First-principles data

An N atom (in H8NSi3; bonded to 3 Si) of reacted trisilylamine (split into H8NSi3 (on Cu and O) and H (on Cu)) on bare Cu2O(111) (coverage 0.81 per nm²) was studied in r2SCAN+rVV10 (remark: another termination may be more stable; the surface is metastable, as it has a lower form; other products may be lower), where its shortest N–Si bond length equals 1.72 Å, its longest N–Si bond length equals 1.76 Å and its height above the topmost non-hydrogen atom of the adsorbate-free surface equals 1.8 Å.